We ran HSE06 on r2SCAN geometries on an O atom (bonded to 1 In, 1 Ga and 1 Zn; 3.42 Å from the defect) at an O vacancy holding one H (charge +1; as H on metal; the missing O was bonded to 1 Ga and 2 Zn; nearest metals Ga at 1.9 Å, Zn at 1.9 Å, Zn at 2.5 Å, Ga at 3.3 Å and Zn at 3.4 Å) in amorphous InGaZnO_x (In/Ga/Zn molar ratio 1/1/2) (remark: such values missed their lab check; a learned potential made the glass; the sign means little, as η is near 1) and found that its ¹⁷O QCC (C_Q) is 5.03 MHz.
We ran LAK on r2SCAN geometries on an O atom (bonded to 1 Ga and 2 Zn at 1.84 to 1.95 Å) in a-GaZnO (Ga:Zn = 1:1) (melt-quench model no. 5, without defects) (remark: such values missed their lab check; a learned potential made the glass) and found that its ¹⁷O QCC (C_Q) is 4.97 MHz.